Calculated properties

Pb7Se6Te (C2/m), (001)-oriented surface, 9.6 Å thin film by HISS => ionization energy 4.93 eV
yttrium gold copper silicide (YAuCuSi2) (I-4m2), (100)-oriented surface, 8.1 Å thin film by r2SCAN+SOC (remark: doubtful) => DOS near EF (about ±0.2 eV) 0.391 states/eV per atom
Cd4Hg2S5Te (C222), neutral vacant S site (site 1 of 3), 24 atoms/cell by evGW@r2SCAN => computed largest Eg near the Fermi energy 2.103 eV, computed energy gap between occupied and unoccupied states 2.103 eV
TaW3N4 (P-6m2), S substituting for N (next to 3 Ta and 3 W), 1 in 16 by HSEsol => DOS near EF (about ±0.4 eV) 0.331 states/eV per atom
delafossite CuAlO2 (R-3m), Pd substituting for Cu, 1 in 16 by AM05 (remark: doubtful: the moment doesn't fit the electron count, so bands are partly filled on this k-mesh) => cell spin magnetic moment 0.792 μ_B, largest on-site spin moment 0.272 μ_B
potassium mercury thallium telluride (KHgTlTe) (F-43m), (110)-oriented surface, 11.3 Å thin film by PBEsol (remark: doubtful: the cells may differ in a second way, such as a distortion that only some of them made, so their differences needn't come from the stated change) => electron affinity 2.72 eV
Rb4Ag2As2SeS7 (P1), far pair by AM05 (remark: doubtful: it includes the strain energy of another functional's geometry) => energy of the pair relative to the two isolated defects 0.000 eV
lithium manganese zirconium selenide (Li2MnZrSe4) (P2/m), neutral Zr-on-Li antisite (site 1 of 2), 32 atoms/cell by vdW-DF2 (remark: not the ground state) => DOS near EF (about ±0.4 eV) 0.224 states/eV per atom, spin polarization near the Fermi level -23.38 %, cell spin magnetic moment 18.8 μ_B, largest on-site spin moment 4.312 μ_B
scandium titanium phosphide (ScTiP) (P4/nmm), (101)-oriented surface, 13.1 Å thin film by r²SCAN => WF 3.12 eV
BaZn2InSn (P4/nmm), (100) surface, 4.6 Å film by PBEsol => WF 3.34 eV
MnIr4 (I4/m), (110) surface, 8.5 Å film by HSE06 (remark: not the ground state; doubtful: it includes the strain energy of another functional's geometry) => surface energy γ 3.31 J m-2
LaGa3 intermetallic (C2/m) by HSE06 => DOS near EF (about ±0.4 eV) 0.207 states/eV per atom
AlB2As3 (I-4m2), (100)-oriented surface, 3.5 Å thin film by HSE12s => computed direct band gap 1.813 eV
SiP (R3m) by HSE06+D3 => me* 0.31 m_e
niobium selenide (NbSe2) (P6_3/mmc), Zn replacing Nb (site 1 of 2), 1 of 12 replaced by rev-vdW-DF2 (remark: doubtful: it includes the strain energy of another functional's geometry) => substitutional energy 2.54 eV
CaZrAsPO8 (Cm) by HSE06 (remark: doubtful) => direction-averaged hole mass mh (harmonic mean) 3.267 m_e
Ir2CoPt intermetallic (R3m), (11-20)-oriented surface, 8.1 Å thin film by HISS => computed band gap 0.00 eV
Y3ZnGa2 intermetallic (P4/mmm) by SevenNet-l3i5 (machine-learned potential) => elastic modulus C44 25.21 GPa, Poisson's ratio from the Hill-averaged bulk and shear moduli 0.372, isotropic aggregate VP 3.924 km s⁻¹, shear sound speed (polycrystalline) 1.771 km s⁻¹, θD^el 209.2 K
CoCuIn2 intermetallic (P6/mmm), Cd replacing In (next to 6 Cu), 1 of 18 replaced by r²SCAN => substitutional energy 0.16 eV
Cd2Hg2Te3S (P1) by HSE06 => calculated density 6.601 g/cm^3, mean NN distance 2.678 Å, avg. distance from S to its 4 NNs 2.595 Å, avg. distance from Te to its 4 NNs 2.834 Å
lead tin selenide (PbSn5Se6) (C2/m), (010)-oriented surface, 12.7 Å thin film by PBEsol => ionization energy 4.62 eV
TaWS2Se2, sheet by HSEsol (remark: doubtful) => WF 6.00 eV
La3AuAl3 (C2/m), neutral La vacancy (next to 5 Al, 4 Au and 2 La), 42-atom cell by PBEsol => DOS near EF (about ±0.4 eV) 0.730 states/eV per atom
HfMoGa6 (P4/mmm), Ti substituting for Hf, 1 in 4 by HSE06 => substitutional energy -0.05 eV
scandium telluride (Sc3Te4) (C2/m), (001)-oriented surface, 12.6 Å thin film by r²SCAN => WF 4.63 eV
RbScSe2O6 (P6_3mc), Cl replacing O (4-fold site), 1 of 24 replaced by r2SCAN+rVV10 (remark: doubtful: it includes the strain energy of another functional's geometry) => substitutional energy 1.70 eV
hafnium selenide (Hf4Se), (100)-oriented film, ≈8 Å thick, Hf → Zr substitution at the outermost Hf sites by N12 => DOS near EF (about ±0.2 eV) 1.193 states/eV per atom
Y3Sc2InN6 (C2/m) by r²SCAN => shortest interatomic distance 2.234 Å
A15 Nb3Te by r2SCAN+SOC => DOS near EF (about ±0.4 eV) 0.480 states/eV per atom
inverse Heusler Mn2CoGa (F-43m) by HISS (remark: doubtful: the run may have ended in a false, metastable or unconverged electronic or spin state) => DOS near EF (about ±0.2 eV) 0.248 states/eV per atom, spin polarization near the Fermi level 1.75 %, largest on-site spin moment 3.789 μ_B
SrPdAg4 (P-6m2), Pt substituting for Pd, 1 in 6 by r²SCAN => unit-cell edge length a 5.622 Å, lattice parameter c 4.563 Å, ⟨d⟩ from the doped site to its 6 NNs 2.790 Å, ΔV_atom/V_atom -0.033 %
rubidium lithium lead oxide (Rb2Li2PbO4) (C2/m), (010)-oriented surface, 6.9 Å thin film by HSE06 => ionization energy 4.82 eV